We ran HSE06 ΔSCF on r2SCAN+rVV10 geometries on an O atom (in C7H9O2Si; bonded to H and Si; accepting an H bond from O) of the adsorbed product of the step O-SiPh(OMe)2* + H2O → O-SiPh(OH)(OMe)* + MeOH (earlier: SiPh(OMe)3 binds at O-H and loses OMe as MeOH) on amorphous SiO2 with 4.1 OH per nm² (coverage 0.69 per nm²) (remark: its lab check passed, but had no case like this; one small patch, and a learned potential made the glass; the surface is metastable, as it has a lower form; the product may have lower forms) and found that its oxygen 1s ionisation energy referred to the adsorbate-free surface's vacuum level after calibration against a single measured line is 539.07 eV and its O 1s core-level shift with respect to the substrate line is 0.90 eV.